Calculated properties

crystal, system, functional, remark, result
"methylated amorphous SiO2 (a model of SiOCH), with 2.8 Si-CH3 and 1.4 OH per nm²", "reaction O-H* + Mo(PhEt)2 → O-Mo(PhEt)(PhEt·H)* (Mo(PhEt)2 = bis(ethylbenzene)molybdenum), 1.45 nm² cell, gas at 10 Pa", transition-state theory on ωB97M-V//r²SCAN+rVV10, "r2SCAN+rVV10 missed its lab check on sticking probabilities; a lower path may exist; one patch of a glass that a learned potential made; the product can fall back, so it assumes a further step that takes 1 s; the saddle may be that of another motion; the slab may have a lower form", "log10 of the net turnover frequency in s⁻¹ at 150 °C, neglecting competing reactions -11.1; log10 of the net turnover frequency in s⁻¹ at 250 °C, neglecting competing reactions -11.0; log10 of the net turnover frequency in s⁻¹ at 350 °C, neglecting competing reactions -11.7; log10 of the net turnover frequency in s⁻¹ at 450 °C, neglecting competing reactions -12.2"
a-Al2O3 (7.2 OH/nm²), "reaction O-H* + MoO2Cl2 → O-MoO2Cl* + HCl at a full inhibitor layer of isopropanol (bound by iPrOH + OH* → C3H7O* + H2O; 3.6 per nm²), supercell area 1.11 nm², p_gas = 10 Pa", transition-state theory on rev-vdW-DF2//r²SCAN+rVV10, not checked against measurements; one patch of a glass that a learned potential made; the slab has a lower form; with estimated vibrations, "log10 of the net turnover frequency in s⁻¹ at 250 °C, neglecting competing reactions -3.7; log10 of the net turnover frequency in s⁻¹ at 400 °C, neglecting competing reactions -3.2; log10 of the net turnover frequency in s⁻¹ at 550 °C, neglecting competing reactions -2.8"
a-Si3N4 with 4.3 NH2/nm² and 4.3 NH/nm², "reaction N-H* + BuCHCH2 → N-(BuCHCH2·H)* (BuCHCH2 = 1-hexene), supercell area 1.16 nm², p_gas = 10 Pa", transition-state theory on rev-vdW-DF2//r²SCAN+rVV10, this method missed its lab check on sticking probabilities; its edge-sharing tetrahedra may be unusually reactive; one patch of a glass that a learned potential made; the slab has a lower form, "log10 of the net turnover frequency in s⁻¹ at 150 °C, neglecting competing reactions -18.2; log10 of the net turnover frequency in s⁻¹ at 250 °C, neglecting competing reactions -15.1; log10 of the net turnover frequency in s⁻¹ at 350 °C, neglecting competing reactions -13.0; log10 of the net turnover frequency in s⁻¹ at 450 °C, neglecting competing reactions -11.5"
"bare Si(100), with buckled dimers (p(2×2))", "reaction SiH3Me → SiH2Me* + H* (SiH3Me = methylsilane), 1.18 nm² cell, gas at 10 Pa", transition-state theory on rev-vdW-DF2//r²SCAN+rVV10, this method missed its lab check on sticking probabilities; a lower path may exist, "log10 of the net turnover frequency in s⁻¹ at 150 °C, neglecting competing reactions 2.7; log10 of the net turnover frequency in s⁻¹ at 250 °C, neglecting competing reactions 2.3; log10 of the net turnover frequency in s⁻¹ at 350 °C, neglecting competing reactions 2.1; log10 of the net turnover frequency in s⁻¹ at 450 °C, neglecting competing reactions 1.9"
clean TiN(100), "reaction MoOCl4 → MoOCl3* + Cl* at a full inhibitor layer of butanethiol (bound by BuSH → C4H9S* + ½ H2; 5.6 per nm²), supercell area 1.78 nm², p_gas = 10 Pa", transition-state theory on optB88-vdW//r²SCAN+rVV10, "not checked against measurements; from a constrained structure, not a true saddle; its electronic state is in doubt; other bonds change too; the adsorbed precursor is ionized, so this holds only at about one per cell; the inhibitors move aside, over an unknown barrier; the product can fall back, so it assumes a further step that takes 1 s; the reference layer relaxed to a lower form; with estimated vibrations", "log10 of the net turnover frequency in s⁻¹ at 250 °C, neglecting competing reactions -16.9; log10 of the net turnover frequency in s⁻¹ at 400 °C, neglecting competing reactions -16.2; log10 of the net turnover frequency in s⁻¹ at 550 °C, neglecting competing reactions -15.9"
clean (0001) surface of ruthenium, "reaction RuO4 → RuO3* + O* at a full inhibitor layer of methanesulfonic acid (bound by MeSO3H → CH3SO3* + ½ H2; 5.7 per nm²), supercell area 1.57 nm², p_gas = 10 Pa", transition-state theory on rev-vdW-DF2//r²SCAN+rVV10, "not checked against measurements; each molecule is taken to wait as the bound ion; from a constrained structure, not a true saddle; includes a rearrangement of the surface; its electronic state is in doubt; the adsorbed precursor is ionized, so this holds only at about one per cell; the inhibitors move aside, over an unknown barrier; the top may be a constrained point on the way into the layer; with estimated vibrations", "log10 of the net turnover frequency in s⁻¹ at 150 °C, neglecting competing reactions -18.3; log10 of the net turnover frequency in s⁻¹ at 250 °C, neglecting competing reactions -12.5; log10 of the net turnover frequency in s⁻¹ at 350 °C, neglecting competing reactions -8.8"
clean (110) surface of tungsten, "reaction HfCp2Me2 → Hf(C5H5)2Me* + Me* (HfCp2Me2 = bis(cyclopentadienyl)dimethylhafnium) at a full inhibitor layer of acetic acid (bound by AcOH → C2H3O2* + ½ H2; 7.4 per nm²), less one molecule per cell,, supercell area 1.48 nm², p_gas = 10 Pa", transition-state theory on rev-vdW-DF2//r²SCAN+rVV10, "not checked against measurements; from a constrained structure, not a true saddle; the final products' energy is unknown; the inhibitors move aside, over an unknown barrier; with estimated vibrations", "log10 of the net turnover frequency in s⁻¹ at 150 °C, neglecting competing reactions -64.1; log10 of the net turnover frequency in s⁻¹ at 250 °C, neglecting competing reactions -52.6; log10 of the net turnover frequency in s⁻¹ at 350 °C, neglecting competing reactions -44.8"
"a-Si2N2O (NH2: 1.7 nm⁻², OH: 3.4 nm⁻², NH: 3.4 nm⁻²)", "reaction NH2* + BuSH → SBu* + NH3 (BuSH = butanethiol), supercell area 1.18 nm², p_gas = 10 Pa", transition-state theory on rev-vdW-DF2//r²SCAN+rVV10, this method missed its lab check on sticking probabilities; its edge-sharing tetrahedra may be unusually reactive; one patch of a glass that a learned potential made; the slab has a lower form, "log10 of the net turnover frequency in s⁻¹ at 150 °C, neglecting competing reactions -8.5; log10 of the net turnover frequency in s⁻¹ at 250 °C, neglecting competing reactions -7.1; log10 of the net turnover frequency in s⁻¹ at 350 °C, neglecting competing reactions -6.2; log10 of the net turnover frequency in s⁻¹ at 450 °C, neglecting competing reactions -5.5"
bare Cu(111), "reaction RuO4 → RuO3* + O* at a full inhibitor layer of ethanol (bound by EtOH → C2H5O* + ½ H2; 4.7 per nm²), less one molecule per cell,, 1.48 nm² cell, gas at 10 Pa", transition-state theory on r²SCAN+rVV10, "not checked against measurements; an unconfirmed saddle; the inhibitors move aside, over an unknown barrier; the product can fall back, so it assumes a further step that takes 1 s; with estimated vibrations", "log10 of the net turnover frequency in s⁻¹ at 150 °C, neglecting competing reactions -1.7; log10 of the net turnover frequency in s⁻¹ at 250 °C, neglecting competing reactions -1.3; log10 of the net turnover frequency in s⁻¹ at 350 °C, neglecting competing reactions -0.9"
clean (100) surface of Si0.5Ge0.5 with p(2×2) ordering of buckled dimers, "reaction GeH4 → GeH3* + H*, supercell area 1.22 nm², p_gas = 10 Pa", transition-state theory on rev-vdW-DF2//r²SCAN+rVV10, "this method missed its lab check on sticking probabilities; a by-product's leaving isn't counted; a lower path may exist; one random arrangement of the alloy; the product can fall back, so it assumes a further step that takes 1 s", "log10 of the net turnover frequency in s⁻¹ at 150 °C, neglecting competing reactions 1.3; log10 of the net turnover frequency in s⁻¹ at 250 °C, neglecting competing reactions 1.3; log10 of the net turnover frequency in s⁻¹ at 350 °C, neglecting competing reactions 0.8; log10 of the net turnover frequency in s⁻¹ at 450 °C, neglecting competing reactions -0.7"
wurtzite CoO(0001) with 5.7 bridging OH per nm² (a model of cobalt's native oxide), "reaction [C6H5N]H* + MoCl5 → [C6H5N]MoCl4* + HCl at a full inhibitor layer of aniline (bound by aniline + OH* → C6H6N* + H2O; 3.6 per nm²), 1.40 nm² cell, gas at 10 Pa", transition-state theory on optB88-vdW//r²SCAN+rVV10, "not checked against measurements; from a constrained structure, not a true saddle; its electronic state is in doubt; the adsorbed precursor is ionized, so this holds only at about one per cell; the separated products may be too high; this method nearly closes the oxide's gap; with estimated vibrations", "log10 of the net turnover frequency in s⁻¹ at 250 °C, neglecting competing reactions 2.9; log10 of the net turnover frequency in s⁻¹ at 400 °C, neglecting competing reactions 4.1; log10 of the net turnover frequency in s⁻¹ at 550 °C, neglecting competing reactions 4.0"
AlN(0001) with 75% of the surface Al atoms bearing NH2 and 25% bearing NH3, "reaction N-H* + Ru(C6H6)(chd) → N-Ru(chd)(C6H6·H)* (Ru(C6H6)(chd) = (benzene)(1,3-cyclohexadiene)ruthenium), supercell area 1.00 nm², p_gas = 10 Pa", transition-state theory on optB88-vdW//r²SCAN+rVV10, "r2SCAN+rVV10 missed its lab check on sticking probabilities; a higher saddle may lie on the way; a lower path may exist; the polar slab has an unscreened field; the product can fall back, so it assumes a further step that takes 1 s; with estimated vibrations", "log10 of the net turnover frequency in s⁻¹ at 150 °C, neglecting competing reactions -36.8; log10 of the net turnover frequency in s⁻¹ at 250 °C, neglecting competing reactions -32.7; log10 of the net turnover frequency in s⁻¹ at 350 °C, neglecting competing reactions -29.9; log10 of the net turnover frequency in s⁻¹ at 450 °C, neglecting competing reactions -27.8"